DFT results

We ran r2SCAN+rVV10 on vacancy-compensated Ca-doped Pca2₁ HfO$_{2}$, Ca on 3.12% of cation sites and vacancies on 1.56% of O sites (polar-phase (001) in-plane lattice, ε$_{∥}$ = -2%, this phase in its lowest-energy epitaxial orientation, single quasirandom Hf$_{31}$CaO$_{63}$ supercell) and found that its effective coordination number of calcium is 5.9, its mean bond distance of Ca to its bonded neighbours is 2.291 Å, its effective coordination number of hafnium is 6.7, its mean bond distance of Hf to its bonded neighbours is 2.126 Å, its effective coordination number of oxygen is 3.4 and its mean bond distance of O to its bonded neighbours is 2.127 Å. When polar orthorhombic (Pca21) ZrO2 with Nd on 6.25% of the cation sites and compensating vacancies on 1.56% of the O sites (stress-free, one quasi-random Zr30Nd2O63 cell, uniform polarization reversal through the tetragonal structure) is calculated with r2SCAN+rVV10 (remark: not checked against measurements), the ΔE$_{sw}$ (switching barrier) is 40.4 meV per formula unit, the E$_{reversed}$ − E$_{initial}$ (dopants fixed in place) is 30.1 meV per formula unit and the spontaneous polarization P$_{s}$ (half the switched charge along c) is 46.8 μC cm⁻². We ran PBE0-D3(BJ)//ωB97X-D3(BJ) on dissociative ionization of gas-phase PO$_{2}$I by electron impact to give PO$_{2}$⁺ + I + 2e⁻ (remark: not checked against measurements) and found that its thermochemical onset at 0 K is 13.17 eV. When gaseous Fe(C2H4)(CO)4 (name: tetracarbonyl(ethylene)iron) is calculated with ωB97M-V without VV10//ωB97X-D3(BJ) (remark: not checked against measurements), the electronic contribution to the mean static polarizability is 16.6 Å3. When random substitution of copper by aluminum in monoclinic Al1 Cu1 in No. 12 (6.0 defects per 100 lattice sites, i.e. 12% of the Cu sublattice) is calculated with r2SCAN on PBEsol geometries, the approximate Al share of the projected DOS at the Fermi level is 32 % and the approximate Cu share of the projected DOS at the Fermi level is 68 %. When atomic nitrogen adsorbed as a layer on Co(0001) (0.85 nm² of surface per periodic cell) is calculated with r2SCAN+rVV10//rev-vdW-DF2 (remark: not checked against measurements), the ΔE$_{f}$ per adsorbate at 1.2 nm^-2 vs. N$_{2}$(g), mean is -0.17 eV. We ran optB86b-vdW on r2SCAN geometries on interstitial silver diffusion in tetragonal C1 N1 Ti2 in No. 141 (chemically ordered alloy) (remark: not checked against measurements) and found that its diffusion barrier along [100] is 1.79 eV, its migration barrier in all three dimensions is 1.81 eV, its transition-state solution energy of Ag, highest saddle, vs. elemental bulk Ag is 12.21 eV, its true interstitial energy above the ground-state configuration on a host lattice site is 0.96 eV and its E$_{m}$ for the direct interstitial mechanism, solute never residing on a host site is 0.85 eV. We ran HSE06 on r2SCAN geometries on an In atom (bonded to 5 O; 2.96 Å from the defect) at interstitial H (charge +1; as a hydroxyl; nearest metals Zn at 2.3 Å, Zn at 2.3 Å, In at 2.6 Å, In at 2.9 Å and In at 3.0 Å) in amorphous oxide with a metal composition of In:Ga:Zn = 3:1:2 (remark: such values missed their lab check, which had only other elements; a learned potential made the glass) and found that its indium-115 quadrupolar coupling C_Q is -428 MHz. When a pair of neutral F and Ca atoms in vacuum (pair energy minus the sum of the isolated-atom energies, lowest state found) is calculated with scalar-relativistic ωB97M-V (remark: not checked against measurements), the interaction potential at an internuclear distance of 0.4 Å is 843.8 eV, the interaction potential at an internuclear distance of 0.45 Å is 633.3 eV, the interaction potential at an internuclear distance of 0.5 Å is 472.5 eV, the interaction potential at an internuclear distance of 0.6 Å is 258.9 eV, the interaction potential at an internuclear distance of 0.7 Å is 144.1 eV and the interaction potential at an internuclear distance of 0.8 Å is 83.31 eV. When an In atom (neighbours O at 2.06, 2.12, 2.15, 2.20 and 2.23 Å; nearest metal Ga at 2.99 Å; 4.3 Å from the defect) at an O vacancy (charge +1; the missing O was bonded to 2 In, 1 Ga and 1 Zn; nearest metals Zn at 2.1 Å, In at 2.2 Å, In at 2.3 Å, Ga at 2.5 Å and In at 3.3 Å) in amorphous oxide with a metal composition of In:Ga:Zn = 1:2:1 is calculated with LAK on r2SCAN geometries (remark: a learned potential made the glass; this form is never the stable one in HSE06), the s-like net spin within the atom's PAW radius is 0.005 electrons, the l = 1 projected spin population in the atom's PAW augmentation sphere is 0.001 electrons and the l = 2 spin population in the atom's PAW augmentation sphere is 0.000 electrons. We ran PBEsol ΔSCF on r2SCAN+rVV10 geometries on a surface Al atom (bonded to 3 N, and to F of the adsorbate; 0.1 Å above the adsorbate-free surface's top heavy atom; Al-N 1.84 to 1.92 Å, Al-adsorbate F 1.68 Å) beside reacted SF6 (split into F3S (on N) and 3 × F (on Al)) on bare, unpassivated (10-10) AlN (at a coverage of 1.08/nm²) (remark: its lab check passed, but had no case like this; its calibration, in a metal, may not carry over; other products may be lower) and found that its Al 2p3/2 binding energy (referenced to the vacuum level of the adsorbate-free surface, calibrated to one measured line) is 77.46 eV. We ran rev-vdW-DF2 on the reaction Ru(CH2CHCHCH2)(PhEt)* → Ru(CH2CHCHCH2)* + PhEt* on Ru(0001) precovered with 0.6 PhEt per nm² (1.59 nm² cell, PhEt: ethylbenzene) (remark: this method missed its lab check on clean surfaces' barriers; the clean surface was searched harder than the layer) and found that its coverage-induced shift of the transition-state energy from its clean-surface value, both relative to the gas phase is 0.67 eV. When tetragonal Ge1 La1 Ru1 in No. 129 (crystal structure from r2SCAN) is calculated with LAK + Boltzmann transport with a constant mean free path (remark: the same calculation in r2SCAN missed its lab check; a component's sign depends on the scattering that is assumed), the low-field Hall coefficient R$_{0}$ for H ∥ a at T = 295 K is 0.889 ×10⁻¹⁰ m³/C, the normal Hall coefficient at 295 K in a weak magnetic field parallel to c (negative for n-type conduction) is 3.53 ×10⁻¹⁰ m³/C and the ordinary ⟨R$_{H}$⟩ (295 K, B → 0, orientation average) is 1.77 ×10⁻¹⁰ m³/C. We ran HSE06 on r2SCAN geometries on an O atom (bonded to 2 In and 2 Ga; 2.98 Å from the defect) at interstitial H (charge +1; as a hydroxyl; nearest metals Ga at 2.5 Å, Ga at 2.5 Å, In at 2.7 Å, In at 2.7 Å and In at 3.0 Å) in amorphous InGaZnO4 (cooled at 3 K/ps) (remark: such values missed their lab check; a learned potential made the glass; the sign means little, as η is near 1) and found that its C_Q(¹⁷O) is 2.38 MHz. We ran r2SCAN + Landauer transport on interstitial O at the (211) twin boundary in θ-CuAl2 (2.71 solute atoms per nm²) (remark: this method missed its lab check on pure metals' clean boundaries; may include another fault beside the boundary; may not be converged) and found that its increase in resistance-area product over the clean boundary is 0.085 fΩ m², its resistance-area product is 0.999 fΩ m², its R̄ is 48.7 % and its conductance per area from the Landauer formula is 0.4877 ×10¹⁵ S/m². We ran HSE06 on r2SCAN geometries on a recoiling Si atom in SiO2 (α-quartz structure, bonded to 4 O, 180-atom cell at 0 K, kicked along [0.5 0.5 -1 -0.51], 36° from pointing at a bonded neighbour, on a line that passes 0.7 Å from the O atom 3.4 Å ahead, one trajectory after a recoil of 39.1 eV) (remark: not checked against measurements) and found that its trajectory's peak potential energy above that of the defect-free crystal is 31.16 eV. We ran RPBE//rev-vdW-DF2 on the dissociation of star-shaped C4* into CCC* and C* on Mo(110) (star-C4: three bare carbon atoms around a fourth) and found that its reaction barrier measured from the adsorbed reactant is 0.30 eV. We ran ωB97M-V//PBE0-D3(BJ) on gaseous WHF3 and found that its ground-state multiplicity is 3. We ran DD-PBE0 on HSE06 geometries on a nearest-neighbor C$_{\mathrm{N}}$–V$_{\mathrm{O}}$ pair in sinoite (Si$_{2}$N$_{2}$O) (charge 0, spin 1/2, about C1 symmetry, nucleus: Si with 1 O at 1.63 Å, 2 N at 1.72 Å and 1 C at 1.82 Å, 1.82 Å from the atom with the most spin) (remark: the isotropic part lacks core polarization) and found that its isotropic part of the ²⁹Si hyperfine tensor is 37.8 MHz and its ²⁹Si dipolar hyperfine coupling T (A∥ = a$_{iso}$ + 2T) is 0.94 MHz. When interstitial boron diffusion in hexagonal GaN (path: the lowest for long-range travel within one plane, charge +3) is calculated with HSE06 (remark: not checked against measurements), the E$_{mig}$ is 1.34 eV. When B2 ScIr in No. 221 is calculated with RPBE + Boltzmann transport with electron-phonon scattering (remark: the same calculation in r2SCAN missed its lab check on Hall coefficients for a constant mean free path; may not be converged), the ordinary Hall coefficient R$_{0}$ in the weak-field limit at 295 K (negative for electron-like carriers) is 2.31 ×10⁻¹⁰ m³/C and the 295 K carrier Hall mobility (phonon scattering only) is 68 cm²/(V s). When an O atom (neighbours Zn at 2.03 Å (which has 4 O), In at 2.16 Å (5 O), In at 2.21 Å (5 O), In at 2.47 Å (6 O); 2.4 Å from the defect) at interstitial H (charge -1; as H on metal; nearest metals In at 1.8 Å, In at 1.9 Å, Zn at 2.9 Å, In at 3.0 Å and Zn at 3.4 Å) in non-crystalline In-Zn oxide of metal composition In:Zn = 2:1 is calculated with r2SCAN (remark: not checked against measurements; a learned potential made the glass; usually not the lowest form at this charge; without the cell's charged background, about 0.2 eV higher per unit of positive charge; with the core hole its sign may differ), the initial-state O 1s binding energy relative to the average for oxygen in the defect-free film is 0.11 eV and the defect-induced initial-state shift in the O 1s binding energy of the same atom is -0.61 eV. We ran CCSD(T)//ωB97X-D3(BJ) on the gas-phase ion-pair formation e⁻ + AsOBr2 → AsBr2⁺ + O⁻ + e⁻ (remark: not checked against measurements) and found that its thermochemical onset at 0 K is 10.36 eV. We ran ωB97M-V//r2SCAN+rVV10 on the reaction SiH3* → SiH* + H2(g) (elimination from an adsorbed fragment; the group's H leaves with one of its own H atoms) at the two atoms of one dimer (Ge-SiH3 and Ge-H) on Ge(001)-(2×1) with all other surface sites capped by H (cell cross-section 2.56 nm² parallel to the surface) (remark: not checked against measurements) and found that its ΔE$_{rxn}$ (separated products) is 2.10 eV, its ΔE$_{rxn}$ (adsorbed products, before desorption) is 2.03 eV and its energy of desorption of the gaseous product is 0.06 eV. When O-site N in amorphous In-Ga mixed oxide ([In]:[Ga] = 1:2) (first shell of the O site before the defect is introduced: Ga at 1.84 Å, In at 2.11 and 2.19 Å) is calculated with r2SCAN (remark: a learned potential made the glass; not checked against measurements, and a related check on crystals missed; a single hole may be bound too weakly; one site in one model; includes a lasting rearrangement of the glass), the defect correlation energy U_eff is 0.08 eV. We ran HSE06 on Er on C's site in C in Fd-3m (remark: not converged with the cell's size; not checked against measurements) and found that its zero-phonon line for electron capture in charge state 0 is 3.02 eV, its lattice reorganization energy λ (e⁻ capture, initial q = 0) is 0.38 eV, its average phonon energy ⟨ħω⟩ for electron trapping at a defect of charge 0 is 68 meV, its classical NMP barrier (e⁻ capture, initial charge state 0) is 4.62 eV, its photoluminescence peak energy for radiative recombination of a conduction-band electron with the defect in charge state 0 is 2.64 eV and its full width at half maximum of the emission band at room temperature for electron capture at charge 0 is 0.41 eV. We ran r2SCAN on V$_{\mathrm{Si}}$ in rhombohedral Ca1 Si2 in No. 166 (remark: this method missed its lab check on diffusion in compounds) and found that its effective energy of formation of the defect at 300 °C, stoichiometric crystal is 0.99 eV. When one V atom on free-standing monolayer h-BN with a six-atom hole (one ring) whose 6 rim atoms each carry one H (where the adatom comes to rest) is calculated with r2SCAN+rVV10 (remark: this method missed its lab check), the atom-to-midplane distance of the sheet is 0.79 Å. When gaseous Ru(Me-amd)(CO)2 (name: dicarbonyl(N,N'-dimethylacetamidinato)ruthenium) is calculated with ωB97M-V//ωB97X-D3(BJ), the nitrogen 2p content of the orbital vacated by vertical electron removal is 66 %, the ruthenium 4d content of the orbital vacated by vertical electron removal is 19 %, the hydrogen 1s content of the orbital vacated by vertical electron removal is 7 % and the hole-orbital RMS radius (vertical ionisation) is 1.9 Å. We ran rev-vdW-DF2 on the reaction CH2CHCCH* → CHCHCCH* + H* on Co/Si-terminated CoSi2(110) and found that its C-H bond length in the transition state (breaking bond) is 1.64 Å, its imaginary frequency of the transition state (magnitude, rigid slab) is 866 1/cm, its net Bader charge on the adsorbate in the activated complex is -1.77 e and its ZPE correction to E$_{a}$,fwd is -0.15 eV. When the gas-phase addition MoO2Br2 + CH3OH → MoO(CH3O)(OH)Br2 is calculated with PBE0-D3(BJ)//ωB97X-D3(BJ) (remark: not checked against measurements), the Δ$_{r}$H(298 K) is -32.8 kJ mol⁻¹. We ran PBEsol ΔSCF on r2SCAN+rVV10 geometries on a surface O atom (bonded to 3 In; 0.6 Å below the surface's top heavy atom; one of 9 alike) of bixbyite In$_{2}$O$_{3}$(111) fluorinated to 3.4 bridge-bonded F atoms nm⁻² (remark: its lab check passed, but had no case like this) and found that its O 1s binding energy (referenced to the vacuum level, calibrated to one measured line) is 535.45 eV and its XPS chemical shift of O 1s from the substrate component is -0.13 eV.